First-principles data

| crystal | symmetry | case | theory | remark | electronic density of states near the Fermi level (within about 0.4 eV) [states/eV per atom] |
|---|---|---|---|---|---|
| Ir2 La2 Ni1 | C2/m, #12 | - | r²SCAN+rVV10 | - | 0.590 |
| Ti3RuPd4 | P4/mmm | neutral Ti vacancy (14-fold site), 32-atom cell | SOGGA | - | 0.612 |
| rock-salt GaTe | Fm-3m | Sn substituting for Ga, 1 in 27 | HSE06 hybrid DFT | doubtful | 0.446 |
| Al12 Rh1 Ru1 | Amm2, #38 | neutral Rh_{Ru} defect, 56-atom cell | r2SCAN meta-GGA | - | 0.303 |